transition state of the gas-phase ligand exchange NbCp(CO)4 + Al(CH3)3 → Nb(CH3)(CO)4 + Al(CH3)2Cp, on the singlet potential energy surface; ωB97X-D3(BJ); magnitude of the imaginary frequency 64 cm-1; Nb-Al distance (additional bond between the two reactants) 2.83 Å; Nb-Al Mayer bond order (additional bond between the two reactants) 0.19; Nb-C distance (additional bond between the two reactants) 2.41 Å; Nb-C Mayer bond order (additional bond between the two reactants) 0.52; total Hirshfeld charge on the first reactant's atoms 0.09 e
first-order saddle point on the gas-phase protolysis pathway from MoOCl4 + PH3 to MoO(PH2)Cl3 + HCl, on the singlet potential energy surface; ωB97X-D3(BJ); magnitude of the imaginary frequency 992 cm-1; total Hirshfeld charge on the first reactant's atoms -0.15 e